Computed values

Hf3CuSi3 (C2/m) was studied in DFT (r2SCAN), where its compression modulus equals 163 GPa.
Within r2SCAN+rVV10, PtGeS (Pca21) is found to have a compression modulus of 154 GPa.
Within DFT (r2SCAN), U2AsN2 (P-3m1) is found to have a compression modulus of 132 GPa.
Within DFT (r2SCAN), Mn2CoSn (Imm2) is found to have a compression modulus of 101 GPa.